Computed values

formula	symmetry	system	method	remark	result
CaF2-type CoSi<sub>2</sub>	-	H at an interstitial site, in the lowest form on its migration path	DFT-PBEsol	not checked against measurements	P<sub>min</sub>, lowest principal value of the elastic dipole tensor P<sub>ij</sub> (P > 0 for expansion) 0.2 eV; median of the three elastic dipole tensor eigenvalues (positive when the crystal tends to expand) 4.2 eV; elastic dipole tensor, max. principal value (> 0 for expansion) 4.2 eV
β-Ga<sub>2</sub>O<sub>3</sub>	C2/m	B-vacancy pair (B<sub>Ga</sub>–V<sub>Ga</sub>), in the lowest form on its migration path	DFT (r2SCAN)	a rival form or path lies close; not checked against measurements	lowest principal value of the defect elastic dipole, q = -3, Fermi energy at the valence-band maximum (expansion positive) -7.0 eV; elastic dipole P<sub>mid</sub> (intermediate eigenvalue, positive for outward expansion of the crystal), charge -3, E<sub>F</sub> = VBM 0.3 eV; P<sub>max</sub>(q = -3, E<sub>F</sub> = E<sub>VBM</sub>), largest eigenvalue of the elastic dipole tensor (positive = expansion) 10.3 eV